The reaction Si-H + H2 → Si-H + H2 of one molecule with one Si-H bond in amorphous Si44N62H26 (a model of SiN:H at 20 at.% H concentration) (at one 1.47 Å bond picked for a low product, with the attacked Si bonded to 1 H and 3 N, and the leaving H to 1 Si) was studied in transition-state theory on r2SCAN+rVV10 (remark: not checked against measurements; the glass is a bond-switching model; other bonds change too; no tunnelling or back reaction), where its log10 prefactor (s⁻¹, incl. ZPE term, 25 °C) equals 9.8, its log10 of the first-order rate constant in s⁻¹ at 400 °C for a molecule adjacent to the bond equals -9.4, its log10 of the rate in s⁻¹, normalized per bond, at the equilibrium gas loading for 1 bar and 400 °C equals -11.7, its log10 prefactor (s⁻¹, incl. ZPE term, 400 °C) equals 9.7, its log10 of the first-order rate constant in s⁻¹ at 900 °C for a molecule adjacent to the bond equals -1.5 and its log10 of the rate in s⁻¹, normalized per bond, at the equilibrium gas loading for 1 bar and 900 °C equals -3.8.

Within HSE06 ΔSCF on r2SCAN+rVV10 geometries, a surface Ga atom (bonded to 4 O, and to O of the adsorbate; 2.6 Å below the adsorbate-free surface's top heavy atom) beside intact adsorbed EtOH on a-InGaZnO4 (6.9 OH/nm²) (coverage 0.86 per nm²) (remark: its lab check passed, but had no case like this; one small patch, and a learned potential made the glass; the surface is metastable, as it has a lower form) is found to have a Ga 2p3/2 CLS relative to the substrate component of 0.53 eV.

Within RPBE//rev-vdW-DF2, splitting of SiH3SiH* into SiH3* + SiH* on the mixed nickel/silicon-terminated NiSi(111) surface (remark: not checked against measurements) is found to have a ΔE_rxn (species adsorbed separately) of -0.97 eV.

hexafluoroacetylacetone (enol) adsorbed on bare anatase TiO2(101) (coverage 0.86 per nm², reacted: split into C5HO2F6 (on Ti) and H (on O), 1 O-H bond opened) was studied in HSE06-D3//r2SCAN+rVV10 (remark: not checked against measurements; other products may be lower), where its reactive adsorption energy from the gas (negative if exothermic) equals -1.48 eV.